When the F-43m GaP host with germanium incorporated at 3.12% of the phosphorus lattice positions (7.7×10²⁰ cm⁻³) (periodic dopants in the neutral charge state, lattice vectors of the r2SCAN-relaxed undoped host, spin-orbit effects omitted) is calculated with TASK on r2SCAN geometries (remark: not checked against measurements), the impurity potential seen by holes 0.27 eV from EV at a crystal momentum transfer of 0.58 Å⁻¹ (rms matrix element × V_cell) is 130 eV Å³.